First-principles data

According to HSE06, C10H14O4Pt [P-1] (remark: doubtful) has an electron band mass of 2.58 m_e.